Computed values

1. orthorhombic elemental silver (Ag) (space group Pmmm), without spin polarization: r2SCAN+rVV10 formation enthalpy 0.11 eV/atom